{"compound": "Ba2ZrTeO6", "space_group": "Fm-3m", "system": "wavelength: 589", "method": "HSE06 with independent particles", "absorption coefficient at 589 nm on HSE06's bands [per μm]": 0, "electronic permittivity by independent particles on HSE06's bands": 4.84, "Abbe number on HSE06's bands": 13.8}
{"compound": "ordered CdTa0.5Nb0.5O3", "space_group": "P3", "system": "wavelength: 589", "method": "HSE06 with independent particles", "absorption coefficient at 589 nm on HSE06's bands [per μm]": 0, "electronic permittivity by independent particles on HSE06's bands": 4.06, "Abbe number on HSE06's bands": 10.1}
{"compound": "PbHfS3", "space_group": "Cmcm", "system": "wavelength: 589", "method": "HSE06 with independent particles", "absorption coefficient at 589 nm on HSE06's bands [per μm]": 0, "electronic permittivity by independent particles on HSE06's bands": 8.55}